Simulation summary

crystal	space group	system	theory	remark	result
the reaction NH3* → NH2* + H* on Ru(10-15) precovered with 1.8 acac per nm²	-	1.69 nm² cell, acac: acetylacetonate	r2SCAN+rVV10//rev-vdW-DF2	the same calculation in rev-vdW-DF2 missed its lab check on clean surfaces' barriers; any barrier to entering the layer is left out	ETS − E(gas-phase reactant) -0.65 eV
a-Ga-Zn-O (cation ratio Ga:Zn = 1:5)	-	Zn atom (bonded to 4 O; 3.86 Å from the defect) at an O vacancy (charge 0; the missing O was bonded to 1 Ga and 2 Zn; nearest metals Ga at 1.5 Å, Zn at 1.5 Å, Zn at 2.2 Å, Zn at 3.2 Å and Zn at 3.6 Å)	LAK on r2SCAN geometries	such values missed their lab check; a learned potential made the glass	⁶⁷Zn quadrupolar coupling constant C_Q -21.1 MHz
CuCl2(001) slab	-	reaction Cu(CH3COO)* + Cl* → Cu vacancy + CuCl(CH3COO)(g) at a top Cu atom (originally bonded to 4 Cl), simulation cell with a 1.67 nm² cross-section parallel to the surface	r2SCAN+rVV10	not checked against measurements; a lower magnetic state may exist	ΔE_des of the etch product 3.01 eV
perovskite SrZrO3 with 1 Ga for Zr and 1 Ta for Zr in 8 formula units	-	lowest arrangement found, stress-free, space group P-1	r2SCAN+rVV10	not checked against measurements	calculated band gap 3.82 eV
(101) face of α-cristobalite SiO2 bearing 2.4 –OSi(CH3)3 and 2.4 –OH groups per square nanometer	-	band of the antisymmetric Si-O stretch of O bonded to two Si (one mode per cell) at the reacting site after the step O-H* + SiMe3(NMe2) → O-SiMe3* + HNMe2, cell covering 1.6 square nanometres	rev-vdW-DF2	such values missed their lab check in r2SCAN+rVV10; one of several forms of this termination; the product may have lower forms	vibrational frequency in the harmonic approximation 1035 cm^-1
a-In-Ga-O (cation ratio In:Ga = 1:5)	-	O atom (neighbours Ga at 1.83 Å (which has 4 O), Ga at 1.89 Å (4 O), Ga at 2.14 Å (5 O); 1.45 Å from the defect) at an O vacancy (charge +2; the missing O was bonded to 1 In and 2 Ga; nearest metals Ga at 1.7 Å, Ga at 2.3 Å, In at 2.5 Å, Ga at 3.0 Å and Ga at 3.2 Å)	LAK ΔSCF on r2SCAN geometries	not checked against measurements; a learned potential made the glass; without the cell's charged background, about 0.2 eV higher per unit of positive charge	O 1s binding energy relative to the average for oxygen in the defect-free film 0.07 eV
HF-assisted hydrolysis of the Si-Br bond of Si(SiH3)3-Br (cluster model of halogen-etched Si) in water	-	3 added explicit waters, c(etchant) = 1 mol/L, along the associative path	ωB97M-V/C-PCM//B3LYP-D4	this method missed its lab check; no saddle was found, so a constrained structure stands in for it	Gibbs free energy change at 25 °C from the separated reactants to transition state 1 (Si-O bond-forming step) 38.2 kJ mol⁻¹
monoclinic zirconia	P2_1/c, monoclinic	Cl(O)-La(Zr) complex, charge -1, spin 1/2, on the O site with 3 Zr at a mean 2.09 Å, about C1 symmetry, nucleus: La with 6 O at 2.24 to 2.47 Å and 1 Cl at 2.78 Å, part of the defect, 3.66 Å from the atom with the most spin	HSE06 hybrid DFT	hardly checked against measurements for such a metal; the isotropic part lacks core polarization	¹³⁹La isotropic hyperfine coupling constant -2.59 MHz; ¹³⁹La dipolar hyperfine term A_dip (A∥ = A_iso + 2A_dip) 0.65 MHz
4H-silicon carbide	-	Mg(Si)-v(Si) complex, Si_k–Si_k site pair, M(q = -1) = 1 μ_B, M(q = -2) = 2 μ_B, with the q = -2 state metastable	HSE06 + one-dimensional multiphonon theory	the same atoms are lower as another defect; may be a broken-symmetry spin state; the spin is unsure; the pair isn't bound at some charges; from an extrapolated curve; other routes probably dominate; such values missed their lab check badly, and real capture can be far faster	hole trapping cross-section at 300 K, direct multiphonon mechanism, trap charge -2 before capture 1.6e-18 cm²; hole trapping cross-section at 150 K, direct multiphonon mechanism, trap charge -2 before capture 1e-18 cm²; hole trapping cross-section at 450 K, direct multiphonon mechanism, trap charge -2 before capture 3.8e-18 cm²; hole capture coefficient Cp at 300 K by direct multiphonon capture, initial charge state -2 1.4e-11 cm³/s; activation energy of the hole capture cross section near 300 K for charge state -2 0.04 eV
a-InGaZnO (In:Ga:Zn = 2:3:1)	-	O atom (bonded to 1 In and 3 Ga; 3.00 Å from the defect) at an O vacancy with one H 5.5 Å away (charge +1; as H on metal; the missing O was bonded to 1 In and 2 Ga; the metals nearest to the vacant site are Ga at 1.8 Å, Ga at 2.1 Å, In at 2.3 Å, Ga at 2.8 Å and Ga at 3.3 Å)	r2SCAN meta-GGA	not checked against measurements; a learned potential made the glass; without the cell's charged background, about 0.2 eV higher per unit of positive charge; with the core hole its sign may differ	O 1s binding energy shift without final-state effects, relative to the O average in the defect-free film 0.53 eV; initial-state oxygen 1s core-electron binding energy minus that of the same atom without the defect -0.02 eV
Cl loss from WO2Cl2* to give WO2Cl* and Cl* on the Si-terminated (112) facet of tetragonal-phase WSi2 already carrying 12.1 O adatoms per nm²	-	1.24 nm² of surface per periodic cell	rev-vdW-DF2	the saddle has no imaginary mode on a rigid slab; the surface itself rearranges; the layer rearranges into a higher form than its reference, and a lower one may exist; may include a further rebuilding of the surface	TS W···Cl distance (bond cleavage) 3.46 Å; net Bader charge on the adsorbate in the activated complex -2.45 e; zero-point vibrational energy correction to the forward reaction barrier 0.00 eV
gamma-indium monoselenide	-	Bi(Se) center, 3a site, 3-fold coordinated by In, average neighbour distance 2.65 Å, with elemental reservoirs	r2SCAN+rVV10 with HSE06 band edges	not checked against measurements	defect formation energy E^f for a mid-gap Fermi level 2.01 eV; preferred defect charge q with the electron chemical potential at mid-gap -1 e
extra B atom at an interstitial site near the amorphous HfO2/amorphous InGaZn4O7 interface	-	1.3 Å into the amorphous InGaZn4O7 from interface 2, bonded to 4 O at charge +3	HSE06 hybrid DFT	one site in one model; shallow levels aren't counted; includes a wider rearrangement of the stack	Fermi-level-independent charge state in the band gap of amorphous InGaZn4O7 3 e
the second transition state in the aqueous cleavage of the B-N bond of B(NH2)2-NHB(NH2)2 (a cluster model of boron nitride) by HF with H3O⁺	-	3 further explicit waters, etchant at 1 mol/L, its parts already together, associative path; at this point: H transfer	ωB97M-V/SMD//B3LYP-D4	-	Wiberg bond index (WBI) for the B-N bond to the departing group 0.83; intrinsic atomic orbital (IAO) charge on the B center 0.88 e; q_IAO(leaving N) -0.86 e
Si self-diffusion along the Σ7 (321)[-111] symmetric tilt grain boundary in diamond-cubic Si	-	defect charge 0	r2SCAN meta-GGA	not checked against measurements	vacancy migration barrier along [-111] (Si vacancy) 2.47 eV; vacancy migration barrier along [1-45] (Si vacancy) 2.47 eV; Si self-interstitial migration energy along [-111] 1.48 eV; Si self-interstitial migration energy along [1-45] 1.58 eV
NiSi (nickel monosilicide)	Pnma, orthorhombic	interstitial H paired with Pt substituting for Ni, MnP-type structure, 96-site supercell, separation 3.38 Å, 1 shared host neighbour, H with 3 Ni and 2 Si neighbours	PBEsol on rescaled r2SCAN geometries	not checked against measurements	E_bind (> 0 attractive, < 0 repulsive) 0.019 eV
the reaction Al(N(CH3)2)2* + NiCl2* → Al(N(CH3)2)2Cl* + NiCl* on Al-terminated Ni2Al3(10-11)	-	-	rev-vdW-DF2	-	TS Ni···Cl distance (bond cleavage) 2.38 Å; forming Al-Cl bond distance at the TS 2.77 Å; abs(ν_imag) at the TS, rigid slab 69 cm^-1; net Bader charge on the adsorbate in the activated complex -3.51 e; zero-point vibrational energy correction to the forward reaction barrier 0.00 eV
alpha-alumina	R-3c, rhombohedral	Hf(Al)-Zn(Al) complex, minimum-energy configuration at every charge state	DD-r2SCAN	not checked against measurements	charge-state +1 relaxation volume, Fermi level pinned to the valence band edge 15.7 Å3; relaxation volume for q = +1, EF at the CBM 23.8 Å3
the aqueous cleavage of the Ge-Ge bond of Ge(GeH3)(OH)2-GeH3 (a cluster model of germanium) by water	-	2 further explicit waters, in pure water, direct path with no adduct	r2SCAN-D4/SMD//B3LYP-D4	this method missed its lab check	Gibbs free energy of association of the separated reactants into the reactant complex at 25 °C 8.7 kJ mol⁻¹; first-step activation free energy measured from the separated reactants (Ge–O formation with Ge–Ge scission and H transfer, 25 °C) 132.0 kJ mol⁻¹; G(intermediate) − G(separated reactants) at 25 °C (bond broken, new group on the center) 117.2 kJ mol⁻¹; product-complex free energy at 25 °C, referenced to the free reactants 2.8 kJ mol⁻¹
amorphous Al2O3/amorphous InGaZn4O7 heterostructure	-	O atom (bonded to 3 Al at 1.73 to 1.86 Å; 2.7 Å from the defect's centre; 4.4 Å into the amorphous Al2O3 from the interface) at an O vacancy with added H (charge +3; 2.6 Å into the amorphous Al2O3 from the interface) in a stack	PBEsol ΔSCF on HSE06 geometries	atoms' shifts narrowly missed their lab check; one small model of the interface; includes a wider rearrangement of the stack; atoms move off their sites; the passivant doesn't stay bonded at the defect	O 1s core-level shift with respect to the mean binding energy in the interior of a-Al2O3 without the defect 0.98 eV; oxygen 1s chemical shift excluding final-state screening, referred to the average photoemission line inside the amorphous Al2O3 film without the defect 0.76 eV; ΔBE(O 1s), final-state component, w.r.t. avg. BE inside defect-free a-Al2O3 0.22 eV
MoOCl3(ads) → MoOCl2(ads) + Cl(ads) on Mo(110) at an O precoverage of 10.7 nm⁻²	-	1.12 nm² of surface per periodic cell	harmonic transition-state theory on optB88-vdW//rev-vdW-DF2	the same calculation in rev-vdW-DF2 missed its lab check on clean surfaces' barriers; the layer rearranges into a higher form than its reference, and a lower one may exist; an adsorbed state may be short-lived; it may split as it lands; a ligand has nearly left the adsorbed molecule; the layer has a lower arrangement that the search missed; may be too fast, as any rise to the separated fragments isn't counted	log10 of the rate constant of the forward reaction in s⁻¹ at 200 °C 9.3; log10 of the rate constant of the forward reaction in s⁻¹ at 300 °C 10.0; log10 of the rate constant of the forward reaction in s⁻¹ at 400 °C 10.4
Si–Si bond rupture by HF in an aqueous medium for silicon modeled as SiH3-SiH3	-	no further explicit waters, etchant at 1 mol/L, direct path with no adduct	ωB97M-V/SMD//B3LYP-D4	this method missed its lab check; the change with temperature is unreliable	overall free-energy barrier ΔG‡ (80 °C, largest climb from the reactants or any earlier minimum) 192.4 kJ mol⁻¹; log10 of the per-bond transition state theory rate in s⁻¹ at 80 °C in 1 M etchant -15.6
reconstructed, initially clean β-Si3N4(0001) surface with 5.3 adsorbed Cl atoms per nm²	-	reaction Cl(g) → Cl(surface), simulation cell with a 1.50 nm² cross-section parallel to the surface	HSE06//r2SCAN+rVV10	not checked against measurements; a rebuilt layer, which a real surface needn't reach; its edge-sharing tetrahedra may be unusually reactive	average ΔE of reaction over the coverage range from zero to the present coverage -3.44 eV
gaseous RuHCl	-	name: chlorohydridoruthenium	binary-encounter-Bethe (BEB) theory on G0W0 levels//ωB97X-D3(BJ)	not checked against measurements; a ground state's spin is unsure	total ionization cross section at an incident electron energy of 70 eV 9.76 Å²; total ionization cross section at an incident electron energy of 100 eV 9.41 Å²; total ionization cross section at an incident electron energy of 200 eV 7.44 Å²; total ionization cross section at an incident electron energy of 500 eV 4.38 Å²; total ionization cross section at an incident electron energy of 1000 eV 2.66 Å²